Simulation summary

PET-OMat-S (machine-learned potential) gives a neutral Zn vacancy in ZnAl2Se4 (I-4) (35-atom cell, from the pure elements) a ΔE_f of 3.23 eV.